{"formula": "monoclinic Hf3Te2SH3Br3", "sg": "Cm, No. 8", "xc": "HSE06+D3", "cell volume per atom [Å³ per atom]": 20}
{"formula": "Mg2Ni3Si Laves phase", "xc": "PBEsol", "cell volume per atom [Å³ per atom]": 13}
{"formula": "cubic yttrium indium oxide (Y3InO)", "sg": "Pm-3m, No. 221", "xc": "PBEsol", "cell volume per atom [Å³ per atom]": 21}
{"formula": "tetragonal Zr2RhNiCu2Al2", "sg": "P-4m2, No. 115", "xc": "PBEsol", "cell volume per atom [Å³ per atom]": 15}